Calculated properties

With finite-field PBEsol, we obtain for those unreacted O-H bonds that were held in place (3 per cell) around the step O-H* + O-SiH3* → (O)2SiH2* + H2 (earlier: SiH3(NiPr2) binds at O-H and loses NiPr2 as HNiPr2) on amorphous SiO2 surface model (OH coverage = 4.1 nm⁻²) (in-plane cell area of 1.5 nm²) (remark: not checked against measurements; one small patch, and a learned potential made the glass; the product may have lower forms; each bond is taken as a local mode) a post-reaction IR intensity summed over their stretching modes, with the field perpendicular to the surface of 50 km/mol.